DFT results

DFT (PBEsol) gives SrPbSe2 (space group #123) a transverse speed of sound in a polycrystal of 2.050 km/s and an elastic Debye temperature of 221.0 K.